Calculated properties

| compound | symmetry | system | functional | vibrational energy ħω of N in the fixed host (lower of two modes across the path) [meV] | vibrational energy ħω of N in the fixed host (higher of two modes across the path) [meV] |
|---|---|---|---|---|---|
| Al3Ni2 | P-3m1 | migration of the nitrogen interstitial, at the highest saddle for diffusion in three dimensions, N next to 2 Ni and 4 Al | DFT (r2SCAN) | 48 | 97 |